Simulation summary

formula, space group, functional, optical absorption per unit volume of a small spherical particle in water between 400 and 700 nm [μm²/μm³], optical absorption per unit volume of a small spherical particle in water between 700 and 1350 nm [μm²/μm³]
tetragonal Al₄CuPt₃Y₂, P4̄m2, r²SCAN, 30, 4.5
CaMgCu2Ga2, P-3m1, r²SCAN, 19, 2.8